Computed values

We ran PBE on YCu5S4 [C2/c] (no spin) and found that its theoretical electronic band gap is 1.16 eV. We ran DD-r2SCANH with spin-orbit coupling on ThS2O8 [I-4m2] and found that its lowest direct band-to-band transition energy minus band gap in DD-r2SCANH is 0.25 eV. We ran r2SCAN+U, with Eu²⁺ and U = 5 eV on EuH2 [Pnma] and found that its bottom of the unoccupied 4f states (r2SCAN+U) is 11.2 eV and its uppermost filled 4f level position calculated with r2SCAN + Hubbard U is 1.0 eV. We ran r2SCAN on Be5Ni3Zr4 [Pm] (spin polarization neglected) and found that its theoretical electronic band gap is 0.00 eV. We ran r2SCAN+D4 on NbI3Br [Cmc2_1] and found that its magnetic moment per atom is 0.00 Bohr magnetons per atom. We ran G₀W₀@HSE06 with spin-orbit coupling on Na2Te2O7 [Imma] (start: HSE06) and found that its theoretical electronic band gap is 3.99 eV. We ran r2SCAN on HgSbI [Imma] and found that its density is 7.16 g/cc, its energy relative to competing phases is 69 meV per atom and its E_coh is 1.58 eV per atom. When Ni2ScLuP2 [P-3m1] is calculated with r2SCAN, the formation enthalpy is -1.27 eV per atom.